* O diffusion in fcc Au (bulk): RPBE (remark: the same calculation in r2SCAN missed its lab check) activation energy for interstitial O migration 0.51 eV